Calculated properties

When a (10-10)-oriented surface of Ca1 Mg1 O2 (R-3m, No. 166) (5.5 Å thick layer) is calculated with HSE06@PBE, the valence band maximum below the vacuum level is 5.77 eV. When the (10-10) surface of Li6SbAs (R-3m) (6.5 Å film) is calculated with r2SCAN, the valence band maximum below the vacuum level is 3.39 eV. We ran PBE on a (100)-oriented surface of C1 N4 Si2 (Aea2, No. 41) (11.0 Å thick layer) and found that its valence band maximum below the vacuum level is 6.39 eV. When a (001)-oriented surface of rock salt lithium chloride (12.7 Å thick layer) is calculated with PBE+D3(BJ), the valence band maximum below the vacuum level is 6.96 eV. We ran PBE0@PBE on a (110)-oriented surface of Hf1 O4 Sn1 (I4<sub>1</sub>md, No. 109) (7.3 Å thick layer) and found that its valence band maximum below the vacuum level is 9.34 eV. We ran PBE on a (110)-oriented surface of La1 O1 S1 (Cmce, No. 64) (8.1 Å thick layer) and found that its valence band maximum below the vacuum level is 3.79 eV. We ran r²SCAN+D3(BJ) on a sheet of S1 Se1 W1 (P-3m1, No. 164) (2L) and found that its valence band maximum below the vacuum level is 4.73 eV. When the (010) surface of SnSiO4 (Cmmm) (6.5 Å film) is calculated with LDA, the valence band maximum below the vacuum level is 8.03 eV. When a sheet of Sb3GaSe2Te4 (Cm) (1 layer) is calculated with PBEsol (remark: doubtful), the valence band maximum below the vacuum level is 4.66 eV. When a sheet of SnPtS4 (C2/m) (1 layer) is calculated with rev-vdW-DF2, the valence band maximum below the vacuum level is 6.26 eV. When a (100)-oriented surface of Al1 Ga1 N2 (P-4m2, No. 115) (7.9 Å thick layer) is calculated with PBE, the valence band maximum below the vacuum level is 5.45 eV. We ran LDA on a (001) film of plumbous fluoride (PbF<sub>2</sub>) (t ≈ 8 Å, outermost Pb atoms replaced with Sn) and found that its valence band maximum below the vacuum level is 6.63 eV. We ran PBE on a (110) film of LuAuSn (about 7 Å thick, with Zn for the outermost Au) and found that its valence band maximum below the vacuum level is 4.11 eV. We ran PBEsol on a (100)-oriented surface of rubidium tetrachlorocadmate (Rb<sub>2</sub>CdCl<sub>4</sub>) (I4/mmm, No. 139) (7.8 Å thick layer) and found that its valence band maximum below the vacuum level is 6.04 eV. We ran PBE on the (100) surface of beta-Ga2O3 (C2/m) (17.9 Å film) and found that its valence band maximum below the vacuum level is 7.00 eV. We ran HSE06 on the As<sub>Ge</sub> (q = 0) defect (site 1 of 2) in a sheet of As1 Ge1 Se1 (24-atom supercell) and found that its valence band maximum below the vacuum level is 4.59 eV. When a (11-20)-oriented surface of Al1 N4 Sc3 (R-3m, No. 166) (6.2 Å thick layer) is calculated with optB88-vdW, the valence band maximum below the vacuum level is 4.04 eV. We ran HSE06@PBE on a (11-20)-oriented surface of Si1 Sn1 (P6<sub>3</sub>mc, No. 186) (H-terminated 4.2 Å slab) and found that its valence band maximum below the vacuum level is 5.79 eV. When a (11-20)-oriented surface of alpha-lithium aluminium oxide (R-3m, No. 166) (7.1 Å thick layer) is calculated with r2SCAN, the valence band maximum below the vacuum level is 5.96 eV. We ran PBEsol on a (10-10)-oriented surface of 2H-aluminum monophosphide (13.4 Å thick layer) and found that its valence band maximum below the vacuum level is 5.66 eV. We ran HSE06 on a sheet of Ge4H (with Cl for the outermost H) and found that its valence band maximum below the vacuum level is 6.30 eV. When a sheet of Ca1 H2 O2 (P-3m1, No. 164) (3L) is calculated with LDA, the valence band maximum below the vacuum level is 5.07 eV. We ran LDA on a (100)-oriented surface of As1 K1 Na2 O4 (I-42m, No. 121) (14.3 Å thick layer) and found that its valence band maximum below the vacuum level is 6.24 eV. We ran HSE06@PBE on a sheet of S1 Sb6 Se2 Te6 (Cm, No. 8) (thickness 1 layer) (remark: doubtful) and found that its valence band maximum below the vacuum level is 5.00 eV.